DFT results

formula & system & theory & remark & result \\
\hline
the aqueous equilibrium [Ru(H2O)6]³⁺ + NO2⁻ ⇌ [Ru(NO2)(H2O)5]²⁺ + H2O & ligand, in any protonation state: nitrite & r²SCAN-D4/SMD//B3LYP-D4 with 12 explicit outer waters & the same calculation in ωB97M-V/SMD missed its lab check; the method's mean absolute error on like measurements is 1.9 log units & lg K for complex formation at 25 °C 14.7 \\
aqueous complex formation ([Pb(H2O)6]^2+ + C2H7NO = [Pb(C2H7NO)(H2O)4]^2+ + 2 H2O) & ligand, in any protonation state: ethanolamine & LC-ωPBE-D3(BJ)/SMD//B3LYP-D4 with no outer waters & the same calculation in ωB97M-V/SMD missed its lab check; the method's mean absolute error on like measurements is 8.8 log units & lg K for complex formation at 25 °C 6.8 \\
the aqueous equilibrium [Ir(NH3)2(H2O)4]³⁺ + NH3 ⇌ [Ir(NH3)3(H2O)3]³⁺ + H2O & - & ωB97M-V/SMD//B3LYP-D4 with 12 explicit outer waters plus a DLPNO-CCSD(T) correction found without them & the same calculation in ωB97M-V/SMD missed its lab check; the method's mean absolute error on like measurements is 2.3 log units & lg K for complex formation at 25 °C 12.7 \\
ligand substitution [Sn(H2O)5]²⁺ + H3SiO4⁻ ⇄ [Sn(H3SiO4)(H2O)4]⁺ + H2O in aqueous medium & ligand, in any protonation state: silicate & r²SCAN-D4/SMD//B3LYP-D4 with no outer waters & the same calculation in ωB97M-V/SMD missed its lab check; the method's mean absolute error on like measurements is 8.8 log units & lg K for complex formation at 25 °C 16.0 \\
aqueous complexation reaction [Ga(H2O)6]³⁺ + Br⁻ = [GaBr(H2O)5]²⁺ + H2O & - & PBE0-D3(BJ)/SMD//B3LYP-D4 with no outer waters & the same calculation in ωB97M-V/SMD missed its lab check; the method's mean absolute error on like measurements is 8.8 log units & lg K for complex formation at 25 °C 9.1 \\
formation of [Fe(C3H7NO2)(OH)(H2O)4]²⁺ from [Fe(H2O)6]³⁺ and C3H6NO2⁻ in aqueous solution with release of H2O & ligand, in any protonation state: L-alaninate & r²SCAN-D4/SMD//B3LYP-D4 with no outer waters & the same calculation in ωB97M-V/SMD missed its lab check; the method's mean absolute error on like measurements is 8.8 log units & lg K for complex formation at 25 °C 26.6 \\
the aqueous equilibrium [VO(H2O)5]²⁺ + F⁻ ⇌ [VOF(H2O)4]⁺ + H2O & - & r²SCAN-D4/SMD//B3LYP-D4 with no outer waters & the same calculation in ωB97M-V/SMD missed its lab check; the method's mean absolute error on like measurements is 8.8 log units & lg K for complex formation at 25 °C 23.9 \\
the aqueous equilibrium [Co(H2O)6]³⁺ + C6H5N3 ⇌ [Co(C6H5N3)(H2O)5]³⁺ + H2O & ligand, in any protonation state: benzotriazole & r²SCAN-D4/SMD//B3LYP-D4 with no outer waters & the same calculation in ωB97M-V/SMD missed its lab check; the method's mean absolute error on like measurements is 8.8 log units & lg K for complex formation at 25 °C 6.3 \\
aqueous complexation reaction [Zn(H2O)6]2+ + CH4N2S = [Zn(CH4N2S)(H2O)5]2+ + H2O & ligand, in any protonation state: thiourea & ωB97M-V/C-PCM//B3LYP-D4 with no outer waters & the same calculation in ωB97M-V/SMD missed its lab check & lg K for complex formation at 25 °C -1.1 \\
complexation equilibrium [Co(H2O)6]²⁺ + S2O3²⁻ ⇌ [Co(S2O3)(H2O)5] + H2O in water & ligand, in any protonation state: thiosulfate & r²SCAN-D4/SMD//B3LYP-D4 with no outer waters & the same calculation in ωB97M-V/SMD missed its lab check; the method's mean absolute error on like measurements is 8.8 log units & lg K for complex formation at 25 °C 13.7 \\
ligand substitution [Al(HO2)(H2O)5]²⁺ + HO2⁻ ⇄ [Al(HO2)2(H2O)4]⁺ + H2O in aqueous medium & ligand, in any protonation state: peroxide & r²SCAN-D4/SMD//B3LYP-D4 with no outer waters & the same calculation in ωB97M-V/SMD missed its lab check; the method's mean absolute error on like measurements is 8.8 log units & lg K for complex formation at 25 °C 16.9 \\
aqueous equilibrium [SnF3]⁻ + F⁻ ⇌ [SnF4]²⁻ & - & PBE0-D3(BJ)/SMD//B3LYP-D4 with no outer waters & the same calculation in ωB97M-V/SMD missed its lab check; the method's mean absolute error on like measurements is 8.8 log units & lg K for complex formation at 25 °C 1.1 \\
binding of NO2⁻ to [Cu(H2O)4]⁺ in water to form [Cu(NO2)(H2O)3] and H2O & ligand, in any protonation state: nitrite & ωB97M-V/SMD//B3LYP-D4 with 12 explicit outer waters & this method missed its lab check; the method's mean absolute error on like measurements is 1.8 log units & lg K for complex formation at 25 °C 2.6; standard reaction free energy ΔG° at 25 °C -15.1 kJ/mol \\
the aqueous equilibrium [Co(H2O)6]²⁺ + C7H6N2 ⇌ [Co(C7H6N2)(H2O)5]²⁺ + H2O & ligand, in any protonation state: benzimidazole & PBE0-D3(BJ)/SMD//B3LYP-D4 with no outer waters & the same calculation in ωB97M-V/SMD missed its lab check; the method's mean absolute error on like measurements is 8.8 log units & lg K for complex formation at 25 °C 2.3 \\
aqueous-phase equilibrium with reactants [Ag(H2O)5]⁺ + NH3 and products [Ag(NH3)(H2O)3]⁺ + 2 H2O & - & LC-ωPBE-D3(BJ)/SMD//B3LYP-D4 with no outer waters & the same calculation in ωB97M-V/SMD missed its lab check; the method's mean absolute error on like measurements is 8.8 log units; a structure keeps a stray imaginary mode & lg K for complex formation at 25 °C 8.1 \\
anation of [MnF2(H2O)4]⁺ by F⁻ to yield [MnF3(H2O)3] and H2O in aqueous medium & - & r²SCAN-D4/SMD//B3LYP-D4 with no outer waters & the same calculation in ωB97M-V/SMD missed its lab check; the method's mean absolute error on like measurements is 8.8 log units & lg K for complex formation at 25 °C 19.1 \\